L10 MnIr (space group P4/mmm) was studied in GGA-PBE, where its shear elastic modulus equals 166.5 GPa and its Young's modulus equals 405 GPa.
Within PBEsol+DMFT at 600 K, alpha-manganese orthogermanate (double counting: following, kelvin: 600) is found to have a proportion of states on the magnetic ions at the poorer edge of the DMFT band gap, defined as 0 if the gap is absent or set by a broad band of 0.0 %.